At the PET-OMat-S (machine-learned potential) level, Co2Pd2SiGe [P3m1] (-2.25% uniaxial strain along [0001]) (remark: doubtful: it relaxed to a cell whose proportions differ from the given one's by over 8%) shows an E(ε) − E(0) of 0.617 meV atom⁻¹ and a uniaxial normal stress (compression negative) of -0.465 GPa.
At the MACE-MPA-0 (machine-learned potential) level, K4SnO4 [P-1] (-1.5% biaxial strain in the (001) plane) shows an E(ε) − E(0) of 1.549 meV atom⁻¹ and a direction-averaged in-plane stress σip (positive for tension) of -0.787 GPa.
At the PBEsol level, zinc-blende SnC (-1.6% uniaxial strain along [110]) shows an E(ε) − E(0) of 3.122 meV atom⁻¹.
At the MACE-MPA-0 (machine-learned potential) level, ScAl3O6 [R3] (+1.2% uniaxial strain along [0001]) shows an E(ε) − E(0) of 1.210 meV atom⁻¹ and a uniaxial normal stress (compression negative) of 3.421 GPa.
According to PET-OMat-S (machine-learned potential), Sc2YN3 [P-3m1] (+1% biaxial strain in the (0001) plane) has an E(ε) − E(0) of 3.151 meV atom⁻¹ and a direction-averaged in-plane stress σip (positive for tension) of 3.973 GPa.
According to PET-MAD-S 1.6 (machine-learned potential), PbSnSSe [R3m] (+2% biaxial strain in the (0001) plane) has an E(ε) − E(0) of 4.354 meV atom⁻¹ and a direction-averaged in-plane stress σip (positive for tension) of 1.297 GPa.
According to PET-OMAD-S (machine-learned potential), NaBaTiBiO6 [F-43m] (-1% uniaxial strain along [001]) has an E(ε) − E(0) of 1.035 meV atom⁻¹ and a uniaxial normal stress (compression negative) of -2.540 GPa.
At the rev-vdW-DF2 level, h-BN [P6_3/mmc] (-2.25% biaxial strain in the (0001) plane) shows an E(ε) − E(0) of 32.79 meV atom⁻¹ and a direction-averaged in-plane stress σip (positive for tension) of -27.28 GPa.
According to PBE, ScGaAl2O6 [R3] (+4.5% biaxial strain in the (0001) plane, other dimensions held) has an E(ε) − E(0) of 56.96 meV atom⁻¹ and a direction-averaged in-plane stress σip (positive for tension) of 19.03 GPa.
According to MACE-MPA-0 (machine-learned potential), Zn3PBi [Pmm2] (+1.6% biaxial strain in the (001) plane) has an E(ε) − E(0) of 1.353 meV atom⁻¹ and a direction-averaged in-plane stress σip (positive for tension) of 0.576 GPa.
According to PBEsol, SnSi5C6 [P3m1] (+1.5% biaxial strain in the (10-10) plane, other dimensions held) has an E(ε) − E(0) of 7.896 meV atom⁻¹ and a direction-averaged in-plane stress σip (positive for tension) of 7.378 GPa.
At the PET-OMat-S (machine-learned potential) level, ZrGa2-type TiAl2 (+1.5% biaxial strain in the (001) plane, other dimensions held) shows an E(ε) − E(0) of 5.361 meV atom⁻¹ and a direction-averaged in-plane stress σip (positive for tension) of 3.424 GPa.
According to PBE, Cd2SnMgO4 [Pmm2] (+0.8% biaxial strain in the (001) plane) has an E(ε) − E(0) of 0.571 meV atom⁻¹ and a direction-averaged in-plane stress σip (positive for tension) of 0.717 GPa.
According to PBE, Cu2PbO2 [C2/c] (+2.25% shear strain between [100] and [010]) has an E(ε) − E(0) of 0.363 meV atom⁻¹ and a shearing stress of 0.336 GPa.
At the PBE level, Al2PAs [R3m] (+2.4% biaxial strain in the (0001) plane) shows an E(ε) − E(0) of 12.62 meV atom⁻¹ and a direction-averaged in-plane stress σip (positive for tension) of 3.710 GPa.
At the PW91 level, CaZn2Cu3 [Cmmm] (-1.5% uniaxial strain along [100]) shows an E(ε) − E(0) of 1.175 meV atom⁻¹ and a uniaxial normal stress (compression negative) of -1.521 GPa.
According to PBEsol, BaAg2TiSe4 [I222] (+1% biaxial strain in the (001) plane) has an E(ε) − E(0) of 0.959 meV atom⁻¹ and a direction-averaged in-plane stress σip (positive for tension) of 0.644 GPa.
According to PBE, MoSn2 [P6_222] (-0.8% biaxial strain in the (0001) plane) has an E(ε) − E(0) of 1.868 meV atom⁻¹ and a direction-averaged in-plane stress σip (positive for tension) of -1.904 GPa.
At the PBE level, WAl4 [Cm] (+1% biaxial strain in the (010) plane, other dimensions held) shows an E(ε) − E(0) of 2.809 meV atom⁻¹ and a direction-averaged in-plane stress σip (positive for tension) of 2.760 GPa.
At the PBE level, ZrSi3O8 [Fmm2] (-1% uniaxial strain along [001]) shows an E(ε) − E(0) of 0.521 meV atom⁻¹ and a uniaxial normal stress (compression negative) of -0.699 GPa.
According to rigid-ion Morse (force field), Ti3SiO8 [C2/m] (+1.6% biaxial strain in the (001) plane, other dimensions held) has an E(ε) − E(0) of 9.046 meV atom⁻¹ and a direction-averaged in-plane stress σip (positive for tension) of 8.799 GPa.
At the PET-MAD-S 1.6 (machine-learned potential) level, MgHgS2 [R3m] (-1.6% uniaxial strain along [11-20]) shows an E(ε) − E(0) of 0.909 meV atom⁻¹ and a uniaxial normal stress (compression negative) of -0.726 GPa.
According to rev-vdW-DF2, Sr2Pb2O3S [Fmm2] (-1.6% biaxial strain in the (001) plane) has an E(ε) − E(0) of 2.645 meV atom⁻¹ and a direction-averaged in-plane stress σip (positive for tension) of -1.138 GPa.
According to PET-OMAD-S (machine-learned potential), omega-phase Ti (+1% uniaxial strain along [11-20], other dimensions held) has an E(ε) − E(0) of 0.940 meV atom⁻¹ and a uniaxial normal stress (compression negative) of 1.867 GPa.